{"formula": "La2ScSbTe6", "sg": "Cm", "xc": "rVV10", "V/N [Å^3/atom]": 37}
{"formula": "NiBi2", "sg": "C2/m", "case": "at 1.5 GPa", "xc": "PET-OMAD-S (machine-learned potential)", "V/N [Å^3/atom]": 22}